Computed values

Crystal & Case & Theory & Remark & Result \\
\hline
the reaction AlH2(iPr-amd)* → AlH2* + iPr-amd* on Al/Ni-terminated NiAl(110) & iPr-amd: N,N'-diisopropylacetamidinate & r2SCAN+rVV10//rev-vdW-DF2 & the same calculation in rev-vdW-DF2 missed its lab check; a much lower path may exist; further bonds break past the saddle & energy barrier for the surface reaction from the adsorbed initial state 3.26 eV; apparent activation energy relative to the gas-phase reactant 0.52 eV \\
surface reaction CH$_{2}$C(O)CHC(C)O_ads → CH$_{2}$C(O)CHCO_ads + C$_{ads}$ over Co(0001) & - & r2SCAN+rVV10//rev-vdW-DF2 & the same calculation in rev-vdW-DF2 missed its lab check; its magnetic state may differ from rev-vdW-DF2's & energy barrier for the surface reaction from the adsorbed initial state 1.36 eV \\
decomposition of adsorbed CH$_{2}$CCHCCH$_{2}$ to adsorbed CH$_{2}$CCH and adsorbed CH$_{2}$C on Al/Sc-terminated Al$_{3}$Sc(111) & - & r2SCAN+rVV10//rev-vdW-DF2 & the same calculation in rev-vdW-DF2 missed its lab check & energy barrier for the surface reaction from the adsorbed initial state 1.20 eV \\
loss of the cyclic C(CHCH$_{3}$)CHCHCHCH ligand from adsorbed Rh(cyclo-C(CHCH$_{3}$)CHCHCHCH) to the Rh(111) surface, leaving Rh* & - & rev-vdW-DF2 & this method missed its lab check & energy barrier for the surface reaction from the adsorbed initial state 0.33 eV \\
the reaction CH* → C* + H* on Ir(211) & - & rev-vdW-DF2 & this method missed its lab check & energy barrier for the surface reaction from the adsorbed initial state 0.94 eV \\
surface decomposition of SiH$_{2}$I* to SiHI* + H* on the Si termination of NbSi$_{2}$(10-12) & - & r2SCAN+rVV10//rev-vdW-DF2 & the same calculation in rev-vdW-DF2 missed its lab check; a bond is so stretched that an adsorbate may be little more than its pieces; further bonds break past the saddle & energy barrier for the surface reaction from the adsorbed initial state 0.17 eV \\
the reaction CH2CHC* → CHCHC* + H* on Si-terminated C54-TiSi2(111) & - & rev-vdW-DF2 & this method missed its lab check & energy barrier for the surface reaction from the adsorbed initial state 0.82 eV \\
CHNH* → HCN* + H* step on the Al-terminated γ-TiAl(110) slab & - & RPBE//rev-vdW-DF2 & - & energy barrier for the surface reaction from the adsorbed initial state 0.50 eV \\
CH$_{3}$NC(CH$_{2}$)NCH$_{2}$* → CH$_{3}$NC(CH$_{2}$)NCH* + H* on Ru(10-11) & - & rev-vdW-DF2 & this method missed its lab check & energy barrier for the surface reaction from the adsorbed initial state 0.47 eV \\
surface reaction cyclo[CH(SiCl$_{2}$)CHCHCHCH](ads) → cyclo[CH(SiCl)CHCHCHCH](ads) + Cl(ads) on NiSi(111) with mixed Ni/Si termination & - & optB88-vdW//rev-vdW-DF2 & the same calculation in rev-vdW-DF2 missed its lab check & energy barrier for the surface reaction from the adsorbed initial state 0.05 eV \\
CH$_{3}$CHCHC* → CH$_{2}$CHCHC* + H* on N/Ti-terminated TiN(100) & - & optB88-vdW//rev-vdW-DF2 & the same calculation in rev-vdW-DF2 missed its lab check & energy barrier for the surface reaction from the adsorbed initial state 1.24 eV \\
the reaction SiCl2CH3* → SiClCH3* + Cl* on W(110) & - & r2SCAN+rVV10//rev-vdW-DF2 & the same calculation in rev-vdW-DF2 missed its lab check; further bonds break past the saddle & energy barrier for the surface reaction from the adsorbed initial state 0.08 eV \\
fragmentation of adsorbed Ta(CH$_{3}$)$_{4}$Cl into Ta(CH$_{3}$)$_{3}$Cl and CH$_{3}$ adspecies on Al-terminated Al$_{3}$Ta(110) & - & r2SCAN+rVV10//rev-vdW-DF2 & the same calculation in rev-vdW-DF2 missed its lab check; the barrier may be too low, as DFT didn't follow the whole path & energy barrier for the surface reaction from the adsorbed initial state 0.05 eV \\
SiCl$_{2}$I$_{2}$(a) → SiClI$_{2}$(a) + Cl(a) on the Si-terminated (112) face of the tetragonal polymorph of MoSi$_{2}$ & - & optB88-vdW//rev-vdW-DF2 & the same calculation in rev-vdW-DF2 missed its lab check; an adsorbate has partly split; the path may rise further; the barrier may be far too high, as the path may not begin at the reactant's lowest pose; only an estimate, as no saddle converged & energy barrier for the surface reaction from the adsorbed initial state 0.43 eV \\
decomposition of adsorbed SiH$_{3}$SiH$_{2}$SiH$_{2}$ to adsorbed SiH$_{3}$SiH$_{2}$ and adsorbed SiH$_{2}$ on Co/Si-terminated CoSi(100) & - & optB88-vdW//rev-vdW-DF2 & the same calculation in rev-vdW-DF2 missed its lab check; an adsorbate has partly split; only an estimate, as no saddle converged & energy barrier for the surface reaction from the adsorbed initial state 0.59 eV \\
SiBrN(CH$_{3}$)$_{2}$(a) → SiN(CH$_{3}$)$_{2}$(a) + Br(a) on the Si-terminated (112) face of the tetragonal polymorph of WSi$_{2}$ & - & optB88-vdW//rev-vdW-DF2 & the same calculation in rev-vdW-DF2 missed its lab check & energy barrier for the surface reaction from the adsorbed initial state 0.28 eV \\
surface step SiCl$_{2}$CH$_{3}$(ads) → CH$_{3}$(ads) + SiCl$_{2}$(ads) on CsCl-structured RuSi(110) with mixed Ru/Si termination & - & optB88-vdW//rev-vdW-DF2 & the same calculation in rev-vdW-DF2 missed its lab check & energy barrier for the surface reaction from the adsorbed initial state 1.20 eV \\
the reaction Ta(NH3)I2* → Ta(NH2)I2* + H* on N-terminated ε-TaN(10-11) & - & RPBE//rev-vdW-DF2 & the barrier may be too low, as DFT didn't follow the whole path; the barrier may be far too high, as the path may not begin at the reactant's lowest pose & energy barrier for the surface reaction from the adsorbed initial state 1.21 eV \\
the reaction AlH3(N(CH3)3)* → AlH3* + N(CH3)3* on Mo(110) & - & r2SCAN+rVV10//rev-vdW-DF2 & the same calculation in rev-vdW-DF2 missed its lab check; the barrier may be too low, as DFT didn't follow the whole path; it probably has a faster way to split & energy barrier for the surface reaction from the adsorbed initial state 1.50 eV; apparent activation energy relative to the gas-phase reactant -2.45 eV \\
the reaction SiBrCl2* → SiBrCl* + Cl* on Si-terminated TaSi2(10-12) & - & r2SCAN+rVV10//rev-vdW-DF2 & the same calculation in rev-vdW-DF2 missed its lab check & energy barrier for the surface reaction from the adsorbed initial state 0.09 eV \\
surface decomposition of SiBrI* to SiBr* + I* on the Si termination of Mo$_{3}$Si(110) & - & RPBE//rev-vdW-DF2 & - & energy barrier for the surface reaction from the adsorbed initial state 0.16 eV \\
the reaction SiHOC(CH3)(CHC(CH3)(O))* → SiOC(CH3)(CHC(CH3)(O))* + H* on Si-terminated NiSi2(111) & - & r2SCAN+rVV10//rev-vdW-DF2 & the same calculation in rev-vdW-DF2 missed its lab check & energy barrier for the surface reaction from the adsorbed initial state 0.84 eV \\
Mo(NH)Cl$_{3}$* dissociation to MoCl$_{3}$* + NH* on β-Mo$_{2}$N(001) (Mo/N termination) & - & optB88-vdW//rev-vdW-DF2 & the same calculation in rev-vdW-DF2 missed its lab check; the program warned about an electronic state; a much lower path may exist & energy barrier for the surface reaction from the adsorbed initial state 1.26 eV \\
reaction Cu(P(CH3)3)* → Cu* + P(CH3)3* on Al-terminated θ-CuAl2(001) precovered with 10.9 Al per nm² & A = 1.46 nm² & rev-vdW-DF2 & this method missed its lab check on clean surfaces' barriers & energy barrier for the surface reaction from the adsorbed initial state 0.71 eV; activation barrier for the back reaction starting from separately adsorbed products 0.64 eV; ΔE$_{a}$,app (covered − clean), with gas-phase reference states -0.46 eV \\